{"compound": "SrAu2ZnGa", "space_group": "I-4m2", "system": "Cd substituting for Ga, 1 in 5", "method": "DFT-PBEsol", "energy of substitution [eV]": 0.36}
{"compound": "MgCd4S5 (100) surface", "space_group": "#119", "system": "film thickness 4.1 Å", "method": "DFT (r2SCAN)", "specific surface energy [J/m²]": 0.43}